DFT results

## Ga5Al3N6P2 (Cm), Sn on the P site (Sn_P) (next to 3 Al and 1 Ga), 1 out of 4
HSE06 results
density of electronic states g(E) within roughly 0.4 eV on either side of the Fermi level: 0.026 states/eV per atom

## SrRuRhP2 (I-4m2), (100) surface, 7.9 Å film
LDA results
vacuum work function: 4.10 eV

## potassium peroxide (1 1 0) (Cmce), 9.6 Å slab
HISS results
computed min. direct gap: 3.125 eV

## Sc4CNO2 (1 0 0) (I4/mmm), 4.5 Å slab
r²SCAN results
surface energy σ: 1.31 J m-2

## Ti6TaSiC4 (P-6m2)
HSE03 results
density of electronic states g(E) within roughly 0.4 eV on either side of the Fermi level: 0.389 states/eV per atom

## NbW3S3Se5 (Pm), neutral native Nb interstitial (Nb_i), 24 atoms per supercell
vdW-DF-cx results
remark: doubtful: the cells may differ in a second way, such as a distortion that only some of them made, so their differences needn't come from the stated change
density of electronic states g(E) within roughly 0.4 eV on either side of the Fermi level: 0.307 states/eV per atom

## LaCuO3 (Ama2), Nd substituting for La, 1 in 6
PBEsol results
a-axis length: 5.388 Å
length of lattice vector b: 12.60 Å
cell length c: 3.948 Å
average bond length at the dopant site (8 nearest neighbors): 2.389 Å
relative variation of the volume per atom: -1.673 %

## BaAuSn3 (I4mm), Cd on the Au site (Cd_Au), 1 out of 5
PBEsol results
density of electronic states g(E) within roughly 0.4 eV on either side of the Fermi level: 0.329 states/eV per atom

## AcLaTl2TeSe3 (Pm)
HSE06 results
density: 6.739 g cm⁻³
nearest-neighbor distance averaged over all atoms: 3.147 Å
a-axis length: 7.875 Å
length of lattice vector b: 4.553 Å
cell length c: 8.275 Å
cell angle beta (conventional cell): 108.9 degrees

## W4Os8Ga3Sn (I4/mmm)
r²SCAN results
remark: doubtful: it includes the strain energy of another functional's geometry
formation energy referenced to the P4/mmm phases of WOs2Ga and WOs2Sn: 30.42 meV atom⁻¹

## Sr2RuGa (R3m)
HSE03 results
density of electronic states g(E) within roughly 0.4 eV on either side of the Fermi level: 0.607 states/eV per atom

## InBNP (0 1 0) (Cm), 4.5 Å slab
vdW-DF2 results
remark: doubtful: it includes the strain energy of another functional's geometry
surface energy σ: 0.06 J m-2